First-principles data

compound	space group	system	theory	remark	result
BaSr$_{2}$Cu	R$\bar{3}$m, rhombohedral	(11$\bar{2}$0) face, 10.9 Å film	HSE06 hybrid DFT	-	density of electronic states g(E) within roughly 0.2 eV on either side of the Fermi level 1.116 states/eV per atom
MnFe$_{4}$Pt$_{4}$Ni	P4mm, tetragonal	-	GGA-PBEsol	not the ground state	density of electronic states g(E) within roughly 0.4 eV on either side of the Fermi level 0.836 states/eV per atom; degree of spin polarisation around E$_{F}$ -26.68 %; G$_{H}$ 104.3 GPa; VRH Young's modulus 270.3 GPa; stiffness matrix element C11 417.8 GPa; stiffness matrix element C12 80.42 GPa